Calculated properties

## Cs₄ClI₃ (#65), neutral Cl interstitial (Clᵢ), 32-atom cell
DD-RSH-CAM results
remark: doubtful
theoretical widest gap in the density of states around EF: 3.560 eV

## CdHgSeTe (#156), neutral Cd antisite on the Hg site (CdHg) (next to 4 Te), 48-atom cell
HISS results
theoretical widest gap in the density of states around EF: 0.274 eV
theoretical energy separation between the highest filled and lowest empty states: 0.274 eV